Simulation summary

compound  space group  system  method  remark  result
amorphous ternary oxide containing indium and gallium in a mole ratio of 1 to 5  -  O atom (bonded to 3 Ga; 3.08 Å from the defect) at an O vacancy (charge +2; the missing O was bonded to 3 Ga; nearest metals Ga at 2.1 Å, Ga at 2.6 Å, Ga at 2.7 Å, Ga at 3.1 Å and Ga at 3.4 Å)  LAK on r2SCAN geometries  such values missed their lab check; a learned potential made the glass; includes a lasting rearrangement of the glass  NQCC C_Q for ¹⁷O 3.33 MHz
layered perovskite Sr2TiO4 (Ruddlesden-Popper type) with Pb occupying 1 of the Sr sites in every 4 formula units  -  stress-free, space group Cm, the ideal Ruddlesden-Popper cell's axes a ≤ b  DFT (PBEsol)  not checked against measurements; the cell is polar, so this may be a frozen ferroelectric's response; includes local shifts around the defects  polarization P from ionic displacements and formal charges 4.4 μC/cm2
the asymmetric 105° grain boundary (3 -1 -4)/(-1 -5 4) in C54 TiSi2  -  with a the shortest axis and c the longest  LAK + Landauer transport  the same calculation in r2SCAN missed its lab check on pure metals' clean boundaries  AR 2.39 fΩ m²; average probability that an electron coming from the (3 -1 -4) grain is reflected 60.4 %; average probability that an electron coming from the (-1 -5 4) grain is reflected 59.7 %; area-normalized Landauer conductance 0.2517 ×10¹⁵ S/m²
V_O with 2 added H near the a-Al2O3/a-SiO2 interface  -  within non-crystalline Al2O3, 0.6 Å from interface no. 1  r2SCAN meta-GGA  one site in one model; a lower structure may be missing; includes a wider rearrangement of the stack; not checked against measurements  binding energy against dissociation into 2 free H atoms (positive = bound), with charge +2 conserved 5.82 eV
free pair of neutral neon and tantalum atoms  -  lowest-energy state found, zero impact parameter, as a function of c.m. collision energy  scalar-relativistic r2SCAN  not checked against measurements  classical turning point at 1000 eV 0.509 Å; classical turning point at 3000 eV 0.3489 Å
ferroelectric LiNbO3  -  C_Nb center  DD-RSH-CAM  -  nearest-neighbour distance dNN of C (neighbour: O), charge +3 1.24 Å; C displacement from the ideal lattice site, charge state +3 1.28 Å; nearest-neighbour distance dNN of C (neighbour: O), charge +2 1.24 Å; C displacement from the ideal lattice site, charge state +2 1.28 Å; nearest-neighbour distance dNN of C (neighbour: O), charge -1 1.28 Å; C displacement from the ideal lattice site, charge state -1 1.05 Å
the gas-phase ion-pair formation e⁻ + IrCp(NCMe) → IrCp⁻ + MeCN⁺ + e⁻  -  NCMe: acetonitrile  r2SCAN-D4//ωB97X-D3(BJ)  not checked against measurements  thermodynamic threshold (T = 0 K) 12.47 eV
NbC  Fm-3m  (110) surface, 15.8 Å slab, with a stepped cut in a cell of 4.48 × 6.34 Å, for the Nb atom 1.60 Å below the outermost atom  r2SCAN meta-GGA  may depend on the slab's thickness; r2SCAN probably overstates the clean faces' magnetism  Bader charge 1.69 e; shortest niobium-carbon distance 2.106 Å